Simulation summary

[GGA-PBE] W₃BP₂ [Amm2]: E_form = -0.34 eV atom⁻¹
[r²SCAN] Ni₃Mn₃SbAs₂ [P3m1]: E_form = -0.39 eV atom⁻¹
[r²SCAN] TlGd₂SrN [P4/mmm]: E_form = -0.88 eV atom⁻¹
[GGA-PBE] Ni₂Co₂MgB₄ [P-4m2]: E_form = -0.26 eV atom⁻¹
[HSE] AgBaLiS₂ [I-4m2]: E_form = -1.38 eV atom⁻¹
[r²SCAN+U] NaBaVO4 [P3]: E_form = -2.76 eV atom⁻¹
[r²SCAN+rVV10] Hg₄OF₂ [Cc]: E_form = -0.90 eV atom⁻¹
[r²SCAN+rVV10] Rb₂IBr [R-3m]: E_form = -1.84 eV atom⁻¹
[GGA-PBE] Cr₃B₂O₈ [R-3m]: E_form = -1.95 eV atom⁻¹
[r²SCAN] Heusler Zn₂AuCu [Fm-3m]: E_form = -0.16 eV atom⁻¹
[GGA-PBE] Li2TlBi [Fm-3m]: E_form = -0.38 eV atom⁻¹
[r²SCAN] Cr₂LaSi₂C [P4/mmm]: E_form = -0.42 eV atom⁻¹